Within r²SCAN+rVV10, tetragonal Sn2CsIBr4 [I4/mcm] is found to have a net magnetization of 0.00 Bohr magnetons per atom.
BaLaSbSe [F-43m] was studied in r²SCAN, where its net magnetization equals 0.00 Bohr magnetons per atom.
Within r²SCAN, cubic TiBeRb2O4 [F-43m] is found to have a net magnetization of 0.00 Bohr magnetons per atom.
Within PBEsol, orthorhombic AlMgSi [Pnma] is found to have a net magnetization of 0.00 Bohr magnetons per atom.
Within r²SCAN+rVV10, trigonal Pt3IrSr4 [P-3m1] is found to have a net magnetization of 0.00 Bohr magnetons per atom.
tetragonal Pt4PaY [I4mm] was studied in r²SCAN, where its net magnetization equals 0.00 Bohr magnetons per atom.
Within r²SCAN+rVV10, Na2LiPr3Cl12 [P1] (remark: 4f moments left out) is found to have a net magnetization of 0.00 Bohr magnetons per atom.
Within HSE06, Th2PON [P3m1] is found to have a net magnetization of 0.00 Bohr magnetons per atom.
Within r²SCAN+rVV10, orthorhombic GaAuCl4 [Cmcm] is found to have a net magnetization of 0.00 Bohr magnetons per atom.
Within r²SCAN, RuPo2 [Pa-3] is found to have a net magnetization of 0.00 Bohr magnetons per atom.
Within HSE06, K2MgTiO4 [P2/m] is found to have a net magnetization of 0.00 Bohr magnetons per atom.
orthorhombic IrScAs [Pnma] was studied in r²SCAN, where its net magnetization equals 0.00 Bohr magnetons per atom.
Within r²SCAN, PoTe [Fm-3m] is found to have a net magnetization of 0.00 Bohr magnetons per atom.
monoclinic HfBeF6 [C2/c] was studied in r²SCAN, where its net magnetization equals 0.00 Bohr magnetons per atom.
Within r²SCAN, Ca2MgWO6 [R-3] is found to have a net magnetization of 0.00 Bohr magnetons per atom.
Within r²SCAN, monoclinic AgTcP4 [C2/m] is found to have a net magnetization of 0.00 Bohr magnetons per atom.
Within r²SCAN, rhombohedral Be3Li2Si [R-3m] is found to have a net magnetization of 0.00 Bohr magnetons per atom.
orthorhombic NiW3Hf2Si3 [Amm2] was studied in r²SCAN, where its net magnetization equals 0.00 Bohr magnetons per atom.
tetragonal Zr2Sb [I4/mmm] was studied in r²SCAN, where its net magnetization equals 0.00 Bohr magnetons per atom.
Within r²SCAN, Lu2Ni2Al [Immm] is found to have a net magnetization of 0.00 Bohr magnetons per atom.
orthorhombic Sn2Ca [Imma] was studied in r²SCAN, where its net magnetization equals 0.00 Bohr magnetons per atom.
tetragonal Li2CsPS4 [I-42m] was studied in r²SCAN, where its net magnetization equals 0.00 Bohr magnetons per atom.
tetragonal NbK2SbO6 [I4/mmm] was studied in HSE06, where its net magnetization equals 0.00 Bohr magnetons per atom.
BaAg2Te2 [Pnma] was studied in r²SCAN, where its net magnetization equals 0.00 Bohr magnetons per atom.
Within r²SCAN, NaHoTi2O6 [Pmc21] (remark: 4f moments left out) is found to have a net magnetization of 0.00 Bohr magnetons per atom.
tetragonal CdCu2Pd [P4/mmm] was studied in r²SCAN, where its net magnetization equals 0.00 Bohr magnetons per atom.
Within r²SCAN+rVV10, orthorhombic K2SbO6P [Pnma] is found to have a net magnetization of 0.00 Bohr magnetons per atom.
Within r²SCAN+D4, HAsO2 [P21/c] is found to have a net magnetization of 0.00 Bohr magnetons per atom.
Within r²SCAN, orthorhombic V2ZnO6 [Pbcn] is found to have a net magnetization of 0.00 Bohr magnetons per atom.
trigonal Bi2Rb3Cl9 [P321] was studied in r²SCAN, where its net magnetization equals 0.00 Bohr magnetons per atom.
Within rev-vdW-DF2, hexagonal TiTe [P-6m2] is found to have a net magnetization of 0.00 Bohr magnetons per atom.
monoclinic Al2ScNa3F12 [C2] was studied in r²SCAN, where its net magnetization equals 0.00 Bohr magnetons per atom.